Simulation summary

- MgZn6O7 (Imm2): PBEsol mean atomic volume 12 Å³/atom
- Ti2NSb (R3m): PBEsol mean atomic volume 14 Å³/atom